Computed values

tetragonal Hf2NbTc3 (P4/mmm)
functional: r2SCAN+rVV10
B_0: 217 GPa

rhombohedral Ti3VC4 (R-3m)
functional: r2SCAN meta-GGA
B_0: 278 GPa

monoclinic Sc4SbS2 (C2/m)
functional: r2SCAN+rVV10
B_0: 71 GPa

tetragonal Ti2Ni2Sn (P42/mnm)
functional: r2SCAN+rVV10
B_0: 163 GPa

orthorhombic SmMnAlO5 (Pbam)
functional: r2SCAN+U
B_0: 196 GPa

trigonal La3Bi2Se (P-3m1)
functional: r2SCAN+rVV10
B_0: 59 GPa

tetragonal KAu3In4 (P4/mmm)
functional: r2SCAN+rVV10
B_0: 60 GPa

monoclinic RhGeAs (P21/c)
functional: r2SCAN+rVV10
B_0: 151 GPa

LuCuGe (P-6m2)
functional: r2SCAN meta-GGA
B_0: 98 GPa

triclinic MnC6H2O4N2·2H2O (P-1)
functional: r2SCAN meta-GGA
B_0: 22 GPa

rhombohedral ZrP2Se6 (R3)
functional: r2SCAN+rVV10
B_0: 18 GPa

orthorhombic Dy2Fe5B4 (Fmmm)
functional: r2SCAN meta-GGA
B_0: 163 GPa